crystal & symmetry & case & theory & result & measured \\
\hline
TiMoS$_{2}$Se$_{2}$ & P3m1 & - & PBE+D3(BJ) & lattice constant a 3.285 Å; lattice constant c 12.18 Å; density 5.335 g/cm³; mean distance to the nearest neighbour 2.451 Å; shortest distance from S to its first shell of neighbours 2.392 Å; longest distance from S to its first shell of neighbours 2.417 Å & - \\
ordered Ga$_{0.5}$Al$_{0.5}$N & Cm & - & GW (G0W0 from PBE) & calculated band gap 3.98 eV & - \\
HfSiO$_{4}$ & Ima2 & +0.5% [100] uniaxial strain & HSE06@PBE & calculated band gap 6.14 eV & unstrained HfSiO4 (amorphous): band gap = 6.0 eV \\
vacancy-ordered double perovskite Cs2PtCl6 & Fm-3m & +1.5% biaxial strain in the (001) plane & WC & mean electron mass 0.87 m_e & - \\